First-principles data

Cs₂SrTa₂O₇ (I4/mmm) by HSE -> calculated band gap 3.57 eV
Al2GeSiSe6 (P1) by HSE -> calculated least direct gap 2.63 eV